[DD-RSH-CAM with spin-orbit coupling] Tl2KBSe3 in #11: computed energy gap = 1.9 eV